First-principles data

| Compound | Space group | Method | Bulk modulus [GPa] |
|---|---|---|---|
| BaYMn4P4 | P4/mmm, tetragonal | SevenNet-l3i5 (machine-learned potential) | 96 |
| Ba2GaAgO4 | P4/mmm, tetragonal | DFT (PBEsol) | 96 |